orthorhombic Ta3ZnN(130) surface (space group #63) was studied in DFT (r2SCAN), where its r2SCAN E_ads(H2O, molecular) equals -0.81 eV.
Within r²SCAN+U, rhombohedral ErY15Ni15ThO56 (space group #166) is found to have an average volume per atom of 11.0 Å³ per atom.